First-principles data

Zn2As2O7 in C2/m was studied in r²SCAN, where its shear modulus equals 23 GPa and its modulus of elasticity equals 66 GPa.